HSE06-D3(BJ)//r2SCAN+rVV10 run on silicon (100) surface in the 2×1 reconstruction with one hydrogen atom at each end of every dimer, etch step (*Si)2(*SiH)SiF + HF(g) → (*Si)(*SiH)SiF2 + *SiH (HF breaking the Si-Si back bond; doped with As; As in place of a subsurface Si, two bonds from the site), in-plane cell area of 1.18 nm² (remark: r2SCAN+rVV10 missed its lab check on barriers; a lower path may exist; a state is metallic, and so sensitive to the k-mesh; for very heavy doping, and the dopant's effect is uncertain by about 0.1 eV; its electronic state is in doubt) finished: E(TS) − E(adsorbed reactants) = 1.77 eV, saddle-point energy relative to the separated-reactant asymptote = 1.44 eV, reverse barrier = 1.97 eV